Simulation summary

Formula  Space group  Case  Method  Result
Si2CGe  Cm  -  DFT-PBEsol  N(E) within ~0.2 eV of EF 0.131 states/eV per atom
(100)-oriented NiPtCo surface  #129  5.3 Å film  DFT-PBEsol  N(E) within ~0.2 eV of EF 1.447 states/eV per atom; spin polarization around the Fermi energy -66.47 %; maximum local spin moment 1.867 Bohr magnetons
(110)-oriented GaAgNiMn surface  #99  4.0 Å film  DFT-PBE  N(E) within ~0.2 eV of EF 0.863 states/eV per atom; spin polarization around the Fermi energy -38.61 %; maximum local spin moment 3.866 Bohr magnetons
(001)-oriented Pd₄Se surface  #114  5.6 Å film  DFT-PBE  N(E) within ~0.2 eV of EF 0.831 states/eV per atom